Computed values

Task: estimate the AM05 result for Sc2HfTiRu2Co2 (space group No. 99) ((1,1) superlattice) (remark: doubtful: it includes the strain energy of another functional's geometry).
Answer: energy of formation -0.50 eV per atom